First-principles data

tetragonal manganese palladium hydride (MnPd4H) in No. 123, transition: Néel by r2SCAN => energy of disordered spins above the order 24 meV per spin, share of their size that disordered spins keep 101 %, change of pressure as the spins disorder 0.3 GPa